Computed values

Pb7S4Se3 [R-3m], -3% [11-20] uniaxial strain, lateral dimensions fixed by DFT (PBE) -> strain energy 7.415 meV atom⁻¹, uniaxial stress (+ tensile, − compressive) -2.883 GPa
Ni2FeO4 [Fd-3m], under biaxial strain of +0.5% in the (001) plane by MACE-MPA-0 (machine-learned potential) -> strain energy 0.348 meV atom⁻¹, half-trace of the in-plane stress tensor (compression negative) 1.027 GPa
Ni4Co3Ge4 [P3m1], under biaxial strain of -1% in the (11-20) plane by PET-OMat-S (machine-learned potential) -> strain energy 1.822 meV atom⁻¹, half-trace of the in-plane stress tensor (compression negative) -2.423 GPa
ordered CdSe0.25Te0.75 [P3m1], under biaxial strain of +2% in the (0001) plane by bond-order (force field) -> strain energy 5.927 meV atom⁻¹, half-trace of the in-plane stress tensor (compression negative) 1.436 GPa
Zn3SSe2 [Cmc21], under biaxial strain of -3% in the (100) plane by MACE-MPA-0 (machine-learned potential) -> strain energy 13.80 meV atom⁻¹, half-trace of the in-plane stress tensor (compression negative) -3.198 GPa
LiAgCl2 [R-3m], +1.6% uniaxial strain along [1-100] by DFT (PBEsol) -> strain energy 0.377 meV atom⁻¹, uniaxial stress (+ tensile, − compressive) 0.455 GPa
Al6ZnSiN8 [Pm], under biaxial strain of -0.75% in the (010) plane by PET-OMat-S (machine-learned potential) -> strain energy 1.339 meV atom⁻¹, half-trace of the in-plane stress tensor (compression negative) -2.784 GPa
InGaPAs [P3m1], -2% uniaxial strain along [0001] by DFT (PBE) -> strain energy 3.910 meV atom⁻¹, uniaxial stress (+ tensile, − compressive) -2.455 GPa
TiNbN2 [P4/mmm], under biaxial strain of +2% in the (100) plane by MACE-MPA-0 (machine-learned potential) -> strain energy 10.19 meV atom⁻¹, half-trace of the in-plane stress tensor (compression negative) 7.681 GPa
GaInS3 [C2/m], under biaxial strain of +1% in the (100) plane by DFT (PBE) -> strain energy 0.951 meV atom⁻¹, half-trace of the in-plane stress tensor (compression negative) 0.701 GPa
MoNbN2 [P63/mmc], under biaxial strain of +3% in the (0001) plane by PET-OMAD-S (machine-learned potential) -> strain energy 33.96 meV atom⁻¹, half-trace of the in-plane stress tensor (compression negative) 16.83 GPa
CeVO4 [I41/amd], -0.8% biaxial strain in the (100) plane by SevenNet-l3i5 (machine-learned potential) -> strain energy 1.464 meV atom⁻¹, half-trace of the in-plane stress tensor (compression negative) -2.011 GPa
YCrO3 (yttrium chromite) [R-3c], under biaxial strain of -0.5% in the (0001) plane by PET-OMat-S (machine-learned potential) -> strain energy 0.378 meV atom⁻¹, half-trace of the in-plane stress tensor (compression negative) -1.417 GPa
SnSeS, sheet, +0.75% in-plane biaxial strain by DFT-LDA -> strain energy 1.530 meV atom⁻¹, mean in-plane 2D stress (positive = tensile) 0.714 N/m
YAlO3 (yttrium orthoaluminate) [R-3c], +1% (0001) biaxial strain, out-of-plane dimension fixed by MACE-MPA-0 (machine-learned potential) -> strain energy 3.284 meV atom⁻¹, half-trace of the in-plane stress tensor (compression negative) 4.973 GPa
Al4NiCo3 [R3], -1.5% [11-20] uniaxial strain by CHGNet 0.3.0 (machine-learned potential) -> strain energy 1.064 meV atom⁻¹, uniaxial stress (+ tensile, − compressive) -1.925 GPa